Computed values

| Compound | Case | Theory | Remark | ⁷¹Ga quadrupole coupling constant (C_Q) [MHz] |
|---|---|---|---|---|
| amorphous InGaZnO4 quenched at 3 K/ps | Ga atom (bonded to 4 O at 1.84 to 1.88 Å), pristine, quenched model 3 | r2SCAN with semicore states | such values missed their lab check; a learned potential made the glass | 8.1 |